Calculated properties

formula & space group & case & theory & remark & result \\
\hline
rutile titanium(IV) oxide & P4$_{2}$/mnm, no. 136 & Cr substitutional on Ti, charge +1, spin 1/2, about C1 symmetry, nucleus: O with 1 Cr at 1.84 Å and 2 Ti at 2.01 to 2.06 Å, 1.84 Å from the atom with the most spin & HSE & - & principal component of A(¹⁷O) with the smallest absolute value 7.71 MHz; ¹⁷O principal hyperfine coupling constant (middle by magnitude) -13.8 MHz; ¹⁷O principal hyperfine coupling constant (largest in magnitude) 19.4 MHz; core spin-polarisation contribution to A$_{iso}$(¹⁷O) -2.08 MHz \\
charge-compensated La/Gd co-doped polar orthorhombic Hf$_{0.5}$Zr$_{0.5}$O$_{2}$ (Pca2_1) with La on 6.25% and Gd on 6.25% of cation sites and vacancies on 3.12% of O sites & - & fully relaxed, single Hf$_{14}$Zr$_{14}$La$_{2}$Gd$_{2}$O$_{62}$ SQS & GGA-PBEsol & not checked against measurements & mean optical dielectric constant 5.19 \\
reaction Al(CH3CH(CH2)CH3)2(iPr-amd)* → Al(CH3CH(CH2)CH3)(iPr-amd)* + CH3CH(CH2)CH3* on Al-terminated NiAl(100) & - & iPr-amd: N,N'-diisopropylacetamidinate & RPBE//rev-vdW-DF2 & this method puts whole depositions too far uphill & reaction energy relative to isolated adsorbed species, without coadsorbate interactions -1.75 eV \\
step MoO$_{2}$Br$_{2}$* + B* → MoO$_{2}$Br* + BBr* on Mo(110) with a preadsorbed B coverage of 23.2 nm⁻² & - & surface cell area 1.12 nm² & optB88-vdW//rev-vdW-DF2 & the same calculation in rev-vdW-DF2 missed its lab check on clean surfaces' barriers; a ligand has nearly left the adsorbed molecule & activation energy relative to the separately adsorbed reactants 0.79 eV \\
sinoite (disilicon dinitride oxide) & - & Co substitutional on Si, charge -1, spin 2, about C1 symmetry, nucleus: Si with 1 O at 1.63 Å and 3 N at 1.68 to 1.74 Å, 2.96 Å from the atom with the most spin & HSE & - & Voronoi spin population of the atom 0.014 electrons; s-orbital spin population in the atom's PAW sphere 0.001 electrons; site-projected net spin of p character (PAW sphere) 0.003 electrons; integrated d spin density inside the atomic PAW sphere 0.006 electrons \\
monoclinic hafnium dioxide & P2$_{1}$/c, no. 14 & complex formed by a N substitutional on O and a N substitutional on O, lowest-energy configuration for each charge state & DD-r2SCAN & the spin is unsure; its two charges lie on unlike sites or axes; not checked against measurements & (3+/2+) charge transition level above the VBM 2.42 eV; shift per unit pressure of the (+3/+2) defect level measured from the valence band edge, E$_{T}$ − E$_{V}$ 4 meV/GPa; pressure coefficient of the (+3/+2) transition level relative to the conduction band, as depth below the CBM 4 meV/GPa \\
indium gallium zinc oxide (InGaZnO$_{4}$) & P2/m, no. 10 & complex formed by a N substitutional on O and a N substitutional on O, Ga and Zn ordered in rows, charge -1, spin 1/2, on the O site with 2 Ga and 2 Zn at a mean 2.03 Å and the O site with 2 Ga and 2 Zn at a mean 2.03 Å, about C1 symmetry, nucleus: O with 2 Ga at 1.87 to 2.19 Å and 2 Zn at 1.97 Å, 2.77 Å from the atom with the most spin & r2SCAN on HSE06 geometries & in a test radical the isotropic part was over 25% off the all-electron value & isotropic ¹⁷O hyperfine constant A$_{iso}$ -13.6 MHz; electron–nuclear dipolar coupling constant T for ¹⁷O (A∥ = A$_{iso}$ + 2T) -5.96 MHz \\
unsupported 12-cation-layer (101) slab cleaved from ferroelectric o-ZrO$_{2}$ (Pca21) & - & polar axis along c, 1×2 supercell, 1 O²⁻ transferred from the negative to the positive surface per 74 Å² & r2SCAN+rVV10 & not checked against measurements; rough, as the bare film leaves this phase & total-energy difference from the pristine slab per charge pair introduced at the surfaces (negative = stabilizing) 0.470 eV \\